Q: What does r2SCAN meta-GGA give for In3AlAs2Sb2 [Pmm2] (+3% uniaxial strain along [010]) (remark: without LO-TO splitting)?
A: The top zone-centre optical mode is 316 cm-1.

Task: estimate the r2SCAN meta-GGA result for YAgSe2 [C2/m] (-1% biaxial strain in the (010) plane) (remark: without LO-TO splitting).
Answer: top zone-centre optical mode 207 cm-1

Q: What does r2SCAN meta-GGA give for L12 VPd3 ([111] axis strained uniaxially by +2.25%) (remark: not the ground state; without LO-TO splitting)?
A: The top zone-centre optical mode is 218 cm-1.

Q: What does PET-OMAD-S (machine-learned potential) give for orthorhombic NbAl [Cmmm, orthorhombic] (remark: without LO-TO splitting)?
A: The top zone-centre optical mode is 314 cm-1.

Task: estimate the HSE06 hybrid DFT result for monoclinic scandium dioxide (ScO2) [C2/m, monoclinic] (+3% uniaxial deformation along [100], cell otherwise fixed) (remark: without LO-TO splitting).
Answer: top zone-centre optical mode 1013 cm-1

Task: estimate the DFT (PBEsol) result for trigonal RbLiGeF6 [P312, trigonal] (remark: without LO-TO splitting).
Answer: top zone-centre optical mode 585 cm-1

Task: estimate the HSE06 hybrid DFT result for tetragonal ordered Ba0.8Ca0.2Te [I4/mmm, tetragonal] (biaxial ε_∥ = +1.6%, (110) plane) (remark: without LO-TO splitting).
Answer: top zone-centre optical mode 155 cm-1

Q: What does HISS give for rhombohedral Nb2RuAl3 [R-3m, rhombohedral] (remark: without LO-TO splitting)?
A: The top zone-centre optical mode is 531 cm-1.

Task: estimate the r2SCAN meta-GGA result for tetragonal ordered GaP0.6As0.4 [I-4m2, tetragonal] (remark: without LO-TO splitting).
Answer: top zone-centre optical mode 378 cm-1

Task: estimate the r2SCAN meta-GGA result for WC-type ruthenium monoboride (biaxial ε_∥ = +1.2%, (11-20) plane) (remark: without LO-TO splitting).
Answer: top zone-centre optical mode 527 cm-1

Q: What does r2SCAN+rVV10 give for Zr2S3Se [Pm] (remark: without LO-TO splitting)?
A: The top zone-centre optical mode is 323 cm-1.

Q: What does DFT (PBEsol) give for rhombohedral Cd7Se3Te4 [R3m, rhombohedral] (remark: without LO-TO splitting)?
A: The top zone-centre optical mode is 190 cm-1.

Q: What does r2SCAN meta-GGA give for tetragonal Cu8Al [I4/mmm, tetragonal] (remark: without LO-TO splitting)?
A: The top zone-centre optical mode is 303 cm-1.

Task: estimate the r2SCAN meta-GGA result for rhombohedral LiScAlBiO6 [R3, rhombohedral] (+3% uniaxial deformation along [1-100], cell otherwise fixed) (remark: without LO-TO splitting).
Answer: top zone-centre optical mode 668 cm-1

Q: What does MACE-MPA-0 (machine-learned potential) give for orthorhombic Rb2NbCl3F [Immm, orthorhombic] (remark: without LO-TO splitting)?
A: The top zone-centre optical mode is 334 cm-1.

Task: estimate the r2SCAN meta-GGA result for rhombohedral TlYTe2 [R3m, rhombohedral] (lattice fixed to that of TlBiTe2) (remark: without LO-TO splitting).
Answer: top zone-centre optical mode 168 cm-1